{"formula": "amorphous InGaZnO4 of low density (5.24 g/cm³)", "case": "O atom (bonded to 1 In, 1 Ga and 1 Zn; 3.88 Å from the defect) at an O vacancy holding one H (charge +1; as H on metal; the missing O was bonded to 1 In, 1 Ga and 1 Zn; nearest metals Zn at 1.8 Å, In at 2.0 Å, Ga at 2.8 Å, Zn at 3.0 Å and Zn at 3.3 Å)", "xc": "LAK on r2SCAN geometries", "remark": "such values missed their lab check; a learned potential made the glass; the structure isn't a minimum in HSE06", "quadrupole coupling C_Q of ¹⁷O [MHz]": 4.45}